Computed values

formula; space group; functional; remark; result
tetragonal GaSc₂Si₂; P4/mbm; HISS; -; computed bandgap 0.00 eV
monoclinic ordered MgSiAs₁.₅P₀.₅; C2; GGA-PBEsol; -; computed bandgap 1.06 eV
rhombohedral Au₃C₆Li₂Na; R32; MS2; -; ΔH_f 0.39 eV atom⁻¹
tetragonal CaS₂Sn; P4/mmm; PET-OMAD-S (machine-learned potential); without LO-TO splitting; highest-frequency Γ mode without LO–TO splitting 216 cm^-1